DFT results

crystal	system	functional	remark	shortest O(adsorbate)-La(surface) bond length [Å]	shortest C(adsorbate)-La(surface) bond length [Å]	shortest C(adsorbate)-O(surface) bond length [Å]	d_min(H···O) for O-H···O hydrogen bonds donated by the surface [Å]	largest Mo-C bond length change upon adsorption [Å]	largest C-O bond length change upon adsorption [Å]
Mo(CO)6 on a hydroxylated hexagonal La2O3(0001) slab with 10.0 surface OH per nm²	coverage 0.83 per nm², intact	r²SCAN+rVV10	one of several forms of this termination; the surface is metastable, as it has a lower form; a bond of the surface opens	2.50	3.03	1.30	2.16	0.190	0.146